Computed values

Q: What does HSE06+D3 give for Mg2ZnI6 in C2/m?
A: The average nearest-neighbor distance at the 6-coordinate Zn site is 2.860 Å.

Task: estimate the r²SCAN result for Ba3SrZn2S6 in Cm.
Answer: average nearest-neighbor distance at the 6-coordinate Zn site 2.775 Å

Q: What does r²SCAN give for Zn5MgS6 in C2/m?
A: The average nearest-neighbor distance at the 6-coordinate Zn site is 2.540 Å.

Q: What does r2SCAN+D3(BJ) give for NbZnI4 in C2/m?
A: The average nearest-neighbor distance at the 6-coordinate Zn site is 2.877 Å.

Q: What does r²SCAN give for Zn5HgO6 in C2/m?
A: The average nearest-neighbor distance at the 6-coordinate Zn site is 2.165 Å.